Within r2SCAN, CaAsF₅ (space group No. 14) is found to have an electron m* at 5° relative to the a axis of 1.9 m_e, a conduction-band effective mass at 5° from the normal to the (001) plane of 8.5 m_e and an electron effective mass along b of 14 m_e. Sr3MnTa2O9 (space group P-3m1) was studied in r2SCAN+U, where its mn* parallel to the (001) plane equals 0.83 m_e and its me* along c equals 1.5 m_e. Within r2SCAN, Ag₂BeSiSe₄ (space group No. 82) is found to have a mn* parallel to the (001) plane of 0.18 m_e and a me* along c of 0.18 m_e. Within r2SCAN, AgPd(BF4)F2 (space group P1) is found to have an electron effective mass at 5° from the b axis of 5.8 m_e and a me* at 12° from the (100) plane normal of 30 m_e. CuCm2(SO4)2(TeO3)2 (space group P-1) was studied in r2SCAN, where its electron mass 15° off the [11−1] direction equals 31 m_e. Within r2SCAN, BiCuSF2 (space group Cmcm) is found to have an electron effective mass along b of 0.32 m_e, an electron effective mass me* along the a direction of 0.38 m_e and a me* along c of 1.1 m_e. rubidium aluminum sulfate (space group No. 164) was studied in r2SCAN, where its mn* parallel to the (001) plane equals 0.52 m_e and its me* along c equals 0.55 m_e. CeTiSbO₆ (space group No. 149) was studied in r2SCAN+U, where its mn* parallel to the (001) plane equals 0.91 m_e and its me* along c equals 3.4 m_e. Within r2SCAN+rVV10, C₁₄H₁₂F₂N₂O₃ (space group No. 2) is found to have an electron mass 8° off the [1−1−1] direction of 14 m_e and an electron mass 18° off the [01−1] direction of 31 m_e. Within r2SCAN, Cs2AlPu3O12 (space group R-3m) is found to have a mn* parallel to the (001) plane of 4.2 m_e and a me* along c of 6.5 m_e. Within r2SCAN, RaB₂C₂ (space group No. 140) is found to have a mn* parallel to the (001) plane of 0.61 m_e and a me* along c of 1.4 m_e. the lithium mercury manganese bromide Li₂HgMnBr₆ (space group No. 146) was studied in r2SCAN+U+rVV10, where its mn* parallel to the (001) plane equals 0.51 m_e and its me* along c equals 0.54 m_e.